Simulation summary

r²SCAN predicts that Ca4Bi2O in I4/mmm has a theoretical electronic band gap of 1.20 eV.